AlGa2P3 (No. 119) by PET-OMat-S+D3(BJ) (machine-learned potential) → average volume per atom 20.2 Å^3/atom
ordered Ga0.875Al0.125Sb (No. 160) by r²SCAN → average volume per atom 28.9 Å^3/atom
Pb3HgTe4 (C2/m) by r²SCAN → average volume per atom 33.4 Å^3/atom
Rh3Si2 (No. 12) by HSE → average volume per atom 13.6 Å^3/atom
Li3SbSe2Te2 (Cmm2) by r²SCAN → average volume per atom 35.0 Å^3/atom
Ru2NbZr (No. 123) by SCAN+rVV10 → average volume per atom 16.3 Å^3/atom
Rh6TaHf (No. 123) by r2SCAN+SOC → average volume per atom 14.7 Å^3/atom
RuMoTaTi (No. 99) by MS0 → average volume per atom 15.5 Å^3/atom
Ir2Ti2Ca (No. 139), external pressure of 2.5 GPa by HSE → average volume per atom 18.9 Å^3/atom
Cu4PdSb (No. 216) by MACE-MPA-0 (machine-learned potential) → average volume per atom 14.2 Å^3/atom
Ru4YLa (No. 216) by GGA-PBEsol → average volume per atom 17.8 Å^3/atom
Al2In2NAs3 (No. 156) by PET-MAD-S 1.6 (machine-learned potential) → average volume per atom 22.2 Å^3/atom